Calculated properties

At the r2SCAN level, the Hf_Ba defect in rhombohedral barium titanium oxide shows a d_min(Hf–O), q = +2 of 2.02 Å and a Hf off-site displacement, q = +2 of 0.86 Å.